{"compound": "V2Se3", "space_group": "C2/m", "system": "+1.6% uniaxial strain along [010]", "method": "rVV10", "remark": "doubtful: the average over energy may be far from the value at the Fermi level itself, and can even change the other way", "density of states within about 0.2 eV of the Fermi level [states/eV per atom]": 0.486}
{"compound": "monoclinic Ga2Al2NAs3", "space_group": "Cm, #8", "system": "in the Ga2Al2NP3 lattice", "method": "HSE06 hybrid DFT", "theoretical band gap [eV]": 0.34}
{"compound": "orthorhombic Fe7Co", "space_group": "Pmmm, #47", "system": "in the Fe7Pt lattice", "method": "rVV10", "density of states within about 0.2 eV of the Fermi level [states/eV per atom]": 0.808, "spin polarisation near the Fermi level [%]": 16.85, "largest spin moment on one atom [μB]": 2.657, "magnetocrystalline anisotropy (positive for an easy axis) [meV/atom]": -0.002, "magnetocrystalline anisotropy per volume (positive for an easy axis) [MJ/m³]": -0.029, "orbital moment of the most magnetic element [μB]": 0.064}
{"compound": "triclinic ScBiS3", "space_group": "P-1, #2", "system": "P-1-type order, 75% pairs of dissimilar atoms", "method": "PET-OMat-S (machine-learned potential)", "bulk modulus [GPa]": 37}
{"compound": "rhombohedral MgGeO3", "space_group": "R32, #155", "method": "AM05", "remark": "doubtful", "hole mass (harmonic mean over directions) [m_e]": 2.552}
{"compound": "monoclinic Fe10CoPd", "space_group": "C2/m, #12", "system": "ε_[010] = +2%, uniaxial", "method": "HSE06 hybrid DFT", "net magnetic moment [μB/atom]": 2.60}
{"compound": "NaSrHfNbO6", "space_group": "F-43m", "method": "HSE06 hybrid DFT", "lattice constant a [Å]": 8.043, "density [g/cm³]": 6.102, "mean distance to the nearest neighbour [Å]": 2.152}
{"compound": "monoclinic W2Ta3Ni", "space_group": "Cm, #8", "method": "AM05", "theoretical band gap [eV]": 0.00}